Simulation summary

| Formula | Symmetry | System | Functional | Remark | Result |
|---|---|---|---|---|---|
| W3Mo5N8 | P-3m1 | - | TPSS | doubtful: the cells may differ in a second way, such as a distortion that only some of them made, so their differences needn't come from the stated change | density of electronic states g(E) within roughly 0.4 eV on either side of the Fermi level 0.445 states/eV per atom |
| Ti2ZrN3 | P2/m | - | DFT (PBEsol) | - | density of electronic states g(E) within roughly 0.4 eV on either side of the Fermi level 0.400 states/eV per atom |
| Hf3Co4Ni2Si6 | #22 | (001) biaxial strain, ε = -0.5% | revTPSS | - | density of electronic states g(E) within roughly 0.4 eV on either side of the Fermi level 0.611 states/eV per atom |
| cementite-type Pd3P | - | - | AM05 | - | density of electronic states g(E) within roughly 0.4 eV on either side of the Fermi level 0.383 states/eV per atom |
| ordered PtGe0.25Si0.75 | #36 | (001) biaxial strain, ε = +0.5% | TPSS | - | density of electronic states g(E) within roughly 0.4 eV on either side of the Fermi level 0.263 states/eV per atom |
| Nb5C6 | #193 | keeping the Nb5N6 lattice | DFT (PBEsol) | - | density of electronic states g(E) within roughly 0.4 eV on either side of the Fermi level 0.394 states/eV per atom |
| ThCr2Si2-type LaCo2P2 | - | nonmagnetic calculation | DFT (PBE) | - | density of electronic states g(E) within roughly 0.4 eV on either side of the Fermi level 0.846 states/eV per atom; relative energy (reference: run with ferromagnetic initial moments) 31.24 meV per Co atom |
| TaNbC | P3m1 | +1.2% uniaxial strain along [1-100] | DFT (PBE) | - | density of electronic states g(E) within roughly 0.4 eV on either side of the Fermi level 0.380 states/eV per atom; strain energy E_s 2.091 meV/atom; uniaxial stress σ (positive in tension) 3.940 GPa |
| Ba2La2MnO6 | #139 | uniaxial strain ∥ [110]: -1% | DFT (PBEsol) | doubtful | density of electronic states g(E) within roughly 0.4 eV on either side of the Fermi level 0.203 states/eV per atom; spin polarization around the Fermi energy -37.01 % |
| La4PbSb2 | #122 | - | SCAN | doubtful: the average over energy may be far from the value at the Fermi level itself, and can even change the other way | density of electronic states g(E) within roughly 0.4 eV on either side of the Fermi level 0.831 states/eV per atom |
| ordered TiSi0.625Ge0.375 | #12 | (100) biaxial strain, ε = -3% | r2SCAN meta-GGA | doubtful: the average over energy may be far from the value at the Fermi level itself, and can even change the other way | density of electronic states g(E) within roughly 0.4 eV on either side of the Fermi level 0.500 states/eV per atom |
| ordered Si3.5Ge0.5C3 | #160 | P = 1 GPa | rSCAN | doubtful | density of electronic states g(E) within roughly 0.4 eV on either side of the Fermi level 0.114 states/eV per atom |
| Ta5NbN6 | #8 | - | DFT (PBEsol) | doubtful | density of electronic states g(E) within roughly 0.4 eV on either side of the Fermi level 0.113 states/eV per atom |
| Nb2WMoSe8 | Imm2 | +3% biaxial strain in the (010) plane, other dimensions held | PBE+D3(BJ) | doubtful | density of electronic states g(E) within roughly 0.4 eV on either side of the Fermi level 0.400 states/eV per atom |
| CoAl | #166 | ferromagnetic (10-11) planes stacked antiferromagnetically | DFT (PBE) | - | density of electronic states g(E) within roughly 0.4 eV on either side of the Fermi level 1.057 states/eV per atom; highest spin moment of any atom 0.001 μB |
| V3ZrSe6Te2 | #6 | keeping the Hf3ZrSe6Te2 lattice | PBE+D3(BJ) | - | density of electronic states g(E) within roughly 0.4 eV on either side of the Fermi level 0.695 states/eV per atom; spin polarization around the Fermi energy 62.50 %; highest spin moment of any atom 1.523 μB |
| Co6HfZr2Si6 | #12 | (001) biaxial strain, ε = -0.8% | AM05 | - | density of electronic states g(E) within roughly 0.4 eV on either side of the Fermi level 0.571 states/eV per atom |
| TiV2NbO8 | #35 | uniaxial strain ∥ [001]: -1% | DFT (PBEsol) | - | density of electronic states g(E) within roughly 0.4 eV on either side of the Fermi level 0.390 states/eV per atom; spin polarization around the Fermi energy 80.18 %; highest spin moment of any atom 1.042 μB; strain energy E_s 0.990 meV/atom; uniaxial stress σ (positive in tension) -2.997 GPa |
| TeMo3O12 | #6 | - | DFT (PBE) | doubtful | density of electronic states g(E) within roughly 0.4 eV on either side of the Fermi level 0.124 states/eV per atom |
| WTaS4 | #164 | - | PBE+D3(BJ) | - | density of electronic states g(E) within roughly 0.4 eV on either side of the Fermi level 0.315 states/eV per atom; Voigt–Reuss–Hill shear modulus 37.71 GPa; Young's modulus E in the Hill approximation 94.14 GPa; elastic stiffness constant C11 222.8 GPa; elastic stiffness constant C12 62.92 GPa; elastic stiffness constant C13 7.71 GPa |
| Ti3VSi8 | #38 | - | SCAN | - | density of electronic states g(E) within roughly 0.4 eV on either side of the Fermi level 0.333 states/eV per atom |
| Cu6Sn5 | C2/c | -3% biaxial strain in the (001) plane | WC | - | density of electronic states g(E) within roughly 0.4 eV on either side of the Fermi level 0.314 states/eV per atom |
| Chevrel phase Mo6InS8 | - | (0001) biaxial strain, ε = -0.75% | r2SCAN meta-GGA | doubtful | density of electronic states g(E) within roughly 0.4 eV on either side of the Fermi level 0.459 states/eV per atom |
| Ti2TaNbCo8 | R3m | - | DFT (PBE) | - | density of electronic states g(E) within roughly 0.4 eV on either side of the Fermi level 1.394 states/eV per atom |
| Mo4GaTe8 | #216 | - | DFT (PBEsol) | doubtful: the average over energy may be far from the value at the Fermi level itself, and can even change the other way | density of electronic states g(E) within roughly 0.4 eV on either side of the Fermi level 0.394 states/eV per atom; spin polarization around the Fermi energy -20.00 % |
| TaNb3Se8 | C2/m | at 5 GPa | BLYP | - | density of electronic states g(E) within roughly 0.4 eV on either side of the Fermi level 0.706 states/eV per atom |
| Nb2TaGeO8 | #25 | - | DFT (PBE) | doubtful: the average over energy may be far from the value at the Fermi level itself, and can even change the other way | density of electronic states g(E) within roughly 0.4 eV on either side of the Fermi level 0.353 states/eV per atom |
| TaHfW2N4 | #25 | Pmm2-type order, 67% pairs of dissimilar atoms | DFT (PBEsol) | - | density of electronic states g(E) within roughly 0.4 eV on either side of the Fermi level 0.247 states/eV per atom; energy difference ΔE with respect to the Pmm2 arrangement having 44% dissimilar-atom pairs -21.83 meV/atom |
| Zr3TiN2 | Pm | +1.2% biaxial strain in the (010) plane | DFT (PBEsol) | - | density of electronic states g(E) within roughly 0.4 eV on either side of the Fermi level 0.544 states/eV per atom; strain energy E_s 4.988 meV/atom; average in-plane normal stress (+ tensile, − compressive) 4.517 GPa |
| GeS2 | #205 | - | DFT-LDA | - | density of electronic states g(E) within roughly 0.4 eV on either side of the Fermi level 0.436 states/eV per atom |
| WMo6CrN8 | #6 | (001) biaxial strain, ε = -1% | r2SCAN meta-GGA | - | density of electronic states g(E) within roughly 0.4 eV on either side of the Fermi level 0.423 states/eV per atom |
| PrCrSe3 | #221 | - | DFT (PBEsol) | - | density of electronic states g(E) within roughly 0.4 eV on either side of the Fermi level 1.644 states/eV per atom; highest spin moment of any atom 2.669 μB |